When the reaction Ru(CH3CH)Cp(CO)2* → RuCp(CO)2* + CH3CH* on Ru(0001) is calculated with optB88-vdW//rev-vdW-DF2 (remark: this method puts whole depositions too far uphill), the ΔE of reaction with adsorbates at infinite separation is -0.92 eV.

When cyclo[CH(O)CHCHCHCHCH]* → cyclo[CCHCHCH(O)CHCH]* + H* on Mo(110) is calculated with RPBE//rev-vdW-DF2 (remark: not checked against measurements), the ΔE of reaction with adsorbates at infinite separation is 0.14 eV.

When the reaction [C4H10O3P]* + Ru(tmm)(CO)3 → [C4H10O3P]Ru(tmm)(CO)2* + CO (Ru(tmm)(CO)3 = tricarbonyl(trimethylenemethane)ruthenium) at a full inhibitor layer of butylphosphonic acid (bound by BuPO3H2 + OH* → PC4H10O3* + H2O; 3.4 per nm²) on non-crystalline SiO2 with 4.1 surface OH groups per square nanometer (in-plane cell area 1.45 nm²) is calculated with HSE06-D3(BJ)//r2SCAN+rVV10 (remark: not checked against measurements; one patch of a glass that a learned potential made; the slab has a lower form), the ΔE, separated reactants → adsorbed products is 0.59 eV and the reaction energy from the separated reactants to the separated products is 0.88 eV.